Crystal  Symmetry  Case  Method  Distance between the Cu-Cu neighbours that the load stretches most (at 5.6% tensile strain) [Å]  Distance between the Cu-Cu neighbours that the load stretches most (at 6.2% tensile strain) [Å]  Distance between the Cu-Cu neighbours that the load stretches most (at 7.5% tensile strain) [Å]
Cu  Fm-3m, #225  ordered alloy with La substituting for 1 of 16 Cu atoms, neutral Cu15La cell of space group Im-3m, uniaxial tension along [110], other stress components relaxed  r²SCAN  3.025  3.050  3.096